Simulation summary

Compound & Symmetry & Case & Functional & Remark & Result \\
\hline
HfZrSe3Te & C2/m & sheet, 1 layer & HSE06+D3 & - & average nearest-neighbour interatomic distance 2.703 Å; z$_{max}$ − z$_{min}$ of the atomic positions 3.711 Å; length of lattice vector a 7.629 Å; b-axis length 13.20 Å \\
Na2ZnSn2S6 & Fdd2 & In substituting for Sn, 1 in 8 & vdW-DF2 & doubtful: it includes the strain energy of another functional's geometry & substitution energy 0.66 eV \\